* Ru diffusion along the Σ3 (111)[1-10] symmetric tilt grain boundary in fcc Cu: RPBE (remark: the same calculation in r2SCAN missed its lab check) Em(Ru_Cu–V_Cu) along [1-10] 1.13 eV, Em(Ru_Cu–V_Cu) along [11-2] 1.13 eV